Computed values

native cobalt oxide, modelled as wurtzite CoO(0001) with 5.7 bridging OH/nm², bis(ethylcyclopentadienyl)ruthenium adsorbed on a full inhibitor layer of butanethiol (bound by BuSH + OH* → C4H9S* + H2O; 5.7 per nm²), 1.40 nm² cell, gas at 10 Pa by transition-state theory on HSE06-D3(BJ)//r2SCAN+rVV10 (remark: not checked against measurements; with estimated vibrations) -> log10 of the equilibrium fractional coverage by the intact molecule, ignoring reactions (250 °C) -10.7